First-principles data

Ta6NbIr intermetallic (Cmmm) / DFT (r2SCAN) / electrons per atom (filled shells, Ta 5d): 4.0 / band centre from the Fermi level (filled shells, Ta 5d): -2.00 eV / electrons per atom (filled shells, Nb 4d): 4.4 / band centre from the Fermi level (filled shells, Nb 4d): -1.84 eV / electrons per atom (filled shells, Ir 5d): 7.8 / band centre from the Fermi level (filled shells, Ir 5d): -3.60 eV
barium tin tetrafluoride (BaSnF4) (Cmcm) / DFT (r2SCAN) / electrons per atom (filled shells, F 2p): 5.7 / band centre from the valence band top (filled shells, F 2p): -3.16 eV
cerium yttrium telluride CeYTe6 (Amm2) / r2SCAN+rVV10 / electrons per atom (filled shells, Te 5p): 4.2 / band centre from the Fermi level (filled shells, Te 5p): -2.78 eV
NbFePt14 intermetallic (P4/mmm) / DFT (r2SCAN) / electrons per atom (filled shells, Nb 4d): 4.0 / band centre from the Fermi level (filled shells, Nb 4d): -3.87 eV / electrons per atom (filled shells, Fe 3d): 6.3 / band centre from the Fermi level (filled shells, Fe 3d): -4.14 eV / electrons per atom (filled shells, Pt 5d): 8.9 / band centre from the Fermi level (filled shells, Pt 5d): -3.49 eV
sodium calcium thorium fluoride Na2CaThF8 (I-4m2) / DFT (r2SCAN) / electrons per atom (filled shells, Th 6d): 1.1 / band centre from the valence band top (filled shells, Th 6d): -2.29 eV / electrons per atom (filled shells, Th 5f): 0.6 / band centre from the valence band top (filled shells, Th 5f): -1.28 eV / electrons per atom (filled shells, F 2p): 5.6 / band centre from the valence band top (filled shells, F 2p): -1.23 eV
Li5Rh3O8 (P-1) / DFT (r2SCAN) / electrons per atom (filled shells, Rh 4d): 7.1 / band centre from the valence band top (filled shells, Rh 4d): -3.03 eV / electrons per atom (filled shells, O 2p): 5.0 / band centre from the valence band top (filled shells, O 2p): -3.90 eV
lanthanum iron copper silicide La3Fe2Cu2Si4 (Immm) / DFT (r2SCAN) / electrons per atom (filled shells, Cu 3d): 9.7 / band centre from the Fermi level (filled shells, Cu 3d): -3.43 eV / electrons per atom (filled shells, Si 3p): 3.2 / band centre from the Fermi level (filled shells, Si 3p): -2.71 eV
UHICl (R3m) / r2SCAN+rVV10 / electrons per atom (filled shells, I 5p): 5.1 / band centre from the valence band top (filled shells, I 5p): -3.64 eV / electrons per atom (filled shells, Cl 3p): 5.3 / band centre from the valence band top (filled shells, Cl 3p): -5.44 eV
RbMnOsO6 (P312) / DFT (r2SCAN) / electrons per atom (filled shells, O 2p): 4.8 / band centre from the valence band top (filled shells, O 2p): -3.70 eV
Y6Mg5Au intermetallic (Cmmm) / DFT (r2SCAN) / electrons per atom (filled shells, Y 4d): 2.4 / band centre from the Fermi level (filled shells, Y 4d): -1.28 eV / electrons per atom (filled shells, Au 5d): 9.6 / band centre from the Fermi level (filled shells, Au 5d): -4.84 eV
Gd2AgAl3 intermetallic (R-3m) / DFT (r2SCAN) / electrons per atom (filled shells, Gd 5d): 2.3 / band centre from the Fermi level (filled shells, Gd 5d): -1.95 eV / electrons per atom (filled shells, Gd 4f): 7.0 / band centre from the Fermi level (filled shells, Gd 4f): -5.33 eV / electrons per atom (filled shells, Ag 4d): 9.7 / band centre from the Fermi level (filled shells, Ag 4d): -5.56 eV
CsLuTe3O8 (R-3) / DFT (r2SCAN) / electrons per atom (filled shells, Te 5s): 1.3 / band centre from the valence band top (filled shells, Te 5s): -8.00 eV / electrons per atom (filled shells, Te 5p): 1.9 / band centre from the valence band top (filled shells, Te 5p): -4.26 eV / electrons per atom (filled shells, O 2p): 5.0 / band centre from the valence band top (filled shells, O 2p): -2.50 eV
CaMgAgAu intermetallic (F-43m) / DFT (r2SCAN) / electrons per atom (filled shells, Ag 4d): 9.9 / band centre from the Fermi level (filled shells, Ag 4d): -5.15 eV / electrons per atom (filled shells, Au 5d): 9.8 / band centre from the Fermi level (filled shells, Au 5d): -4.68 eV
Ga2SbS4 (P4/nnc) / DFT (r2SCAN) / electrons per atom (filled shells, Ga 4s): 0.9 / band centre from the valence band top (filled shells, Ga 4s): -7.43 eV / electrons per atom (filled shells, Ga 4p): 1.6 / electrons per atom (filled shells, Sb 5s): 1.9 / band centre from the valence band top (filled shells, Sb 5s): -7.63 eV / electrons per atom (filled shells, Sb 5p): 2.5
cesium scandium indium telluride Cs2ScInTe4 (Fddd) / r2SCAN+rVV10 / electrons per atom (filled shells, In 5p): 1.9 / electrons per atom (filled shells, Te 5s): 1.8 / band centre from the valence band top (filled shells, Te 5s): -10.12 eV / electrons per atom (filled shells, Te 5p): 4.7 / band centre from the valence band top (filled shells, Te 5p): -1.42 eV
V4SiTe4S4 (F-43m) / DFT (r2SCAN) / electrons per atom (filled shells, V 3d): 3.8 / band centre from the valence band top (filled shells, V 3d): -1.82 eV / electrons per atom (filled shells, Si 3p): 2.5 / electrons per atom (filled shells, Te 5s): 1.8 / band centre from the valence band top (filled shells, Te 5s): -11.36 eV / electrons per atom (filled shells, Te 5p): 4.4
ScCo2NiB (P4/mmm) / DFT (r2SCAN) / electrons per atom (filled shells, B 2p): 2.9 / band centre from the Fermi level (filled shells, B 2p): -4.44 eV
Tl5PaS4 (C2/m) / r2SCAN+rVV10 / electrons per atom (filled shells, Tl 6s): 1.7 / band centre from the Fermi level (filled shells, Tl 6s): -6.09 eV / electrons per atom (filled shells, Tl 6p): 1.1 / electrons per atom (filled shells, Pa 6d): 2.3 / electrons per atom (filled shells, Pa 5f): 1.8 / band centre from the Fermi level (filled shells, Pa 5f): -1.59 eV
BaRh2GeP (I4mm) / DFT (r2SCAN) / electrons per atom (filled shells, Ge 4p): 3.1 / band centre from the Fermi level (filled shells, Ge 4p): -3.33 eV / electrons per atom (filled shells, P 3p): 3.8 / band centre from the Fermi level (filled shells, P 3p): -4.56 eV
strontium gadolinium platinum oxide SrGd2PtO5 (P4/mbm) / DFT (r2SCAN) / electrons per atom (filled shells, Gd 5d): 1.3 / band centre from the valence band top (filled shells, Gd 5d): -3.58 eV / electrons per atom (filled shells, Gd 4f): 7.1 / band centre from the valence band top (filled shells, Gd 4f): -3.36 eV / electrons per atom (filled shells, Pt 5d): 8.3 / band centre from the valence band top (filled shells, Pt 5d): -2.66 eV
Ba3Cu2Sn4 (C2/m) / DFT (r2SCAN) / electrons per atom (filled shells, Sn 5p): 3.5 / band centre from the Fermi level (filled shells, Sn 5p): -1.79 eV
C10H20CuN2O6 (P21/c) / r2SCAN+rVV10 / electrons per atom (filled shells, N 2p): 4.0 / band centre from the valence band top (filled shells, N 2p): -6.04 eV / electrons per atom (filled shells, H 1s): 0.6 / band centre from the valence band top (filled shells, H 1s): -5.82 eV / electrons per atom (filled shells, Cu 3d): 9.3 / band centre from the valence band top (filled shells, Cu 3d): -2.00 eV
potassium lithium vanadium bromide K2LiVBr6 (C2/m) / r2SCAN+U+rVV10 / electrons per atom (filled shells, K 3p): 6.0 / band centre from the valence band top (filled shells, K 3p): -12.48 eV / electrons per atom (filled shells, V 3d): 3.5 / band centre from the valence band top (filled shells, V 3d): -1.59 eV / electrons per atom (filled shells, Br 4p): 5.6 / band centre from the valence band top (filled shells, Br 4p): -1.73 eV
Hf6VBi2 (P-62m) / DFT (r2SCAN) / electrons per atom (filled shells, Bi 6p): 3.6 / band centre from the Fermi level (filled shells, Bi 6p): -3.85 eV
La3RhIn (C2/m) / DFT (r2SCAN) / electrons per atom (filled shells, La 5d): 2.1 / band centre from the Fermi level (filled shells, La 5d): -1.60 eV / electrons per atom (filled shells, La 4f): 0.2 / band centre from the Fermi level (filled shells, La 4f): -1.57 eV / electrons per atom (filled shells, Rh 4d): 8.3 / band centre from the Fermi level (filled shells, Rh 4d): -2.69 eV
FeCo3 intermetallic (P-1) / DFT (r2SCAN) / electrons per atom (filled shells, Fe 3d): 6.7 / band centre from the Fermi level (filled shells, Fe 3d): -3.25 eV / electrons per atom (filled shells, Co 3d): 7.7 / band centre from the Fermi level (filled shells, Co 3d): -3.19 eV
Rh2O2F3 (C2/c) / DFT (r2SCAN) / electrons per atom (filled shells, Rh 4d): 7.0 / band centre from the Fermi level (filled shells, Rh 4d): -3.25 eV / electrons per atom (filled shells, O 2p): 4.7 / band centre from the Fermi level (filled shells, O 2p): -5.04 eV / electrons per atom (filled shells, F 2p): 5.5 / band centre from the Fermi level (filled shells, F 2p): -5.05 eV
Y6C4Te (Cmcm) / DFT (r2SCAN) / electrons per atom (filled shells, Y 4d): 1.9 / electrons per atom (filled shells, C 2p): 3.4 / band centre from the Fermi level (filled shells, C 2p): -1.16 eV / electrons per atom (filled shells, Te 5s): 1.6 / band centre from the Fermi level (filled shells, Te 5s): -12.29 eV / electrons per atom (filled shells, Te 5p): 4.5
RbBS2O8 (P4/ncc) / DFT (r2SCAN) / electrons per atom (filled shells, O 2p): 4.8 / band centre from the valence band top (filled shells, O 2p): -2.84 eV
ScZrRuAg intermetallic (P4mm) / DFT (r2SCAN) / electrons per atom (filled shells, Ag 4d): 9.7 / band centre from the Fermi level (filled shells, Ag 4d): -5.40 eV
lead diiodate (Pb(IO3)2) (P21/c) / DFT (r2SCAN) / electrons per atom (filled shells, O 2p): 4.9 / band centre from the valence band top (filled shells, O 2p): -2.37 eV
zirconium silver boride ZrAgB (P-3m1) / DFT (r2SCAN) / electrons per atom (filled shells, Zr 4d): 3.0 / band centre from the Fermi level (filled shells, Zr 4d): -2.53 eV / electrons per atom (filled shells, Ag 4d): 9.8 / band centre from the Fermi level (filled shells, Ag 4d): -4.88 eV / electrons per atom (filled shells, B 2p): 2.5 / band centre from the Fermi level (filled shells, B 2p): -4.66 eV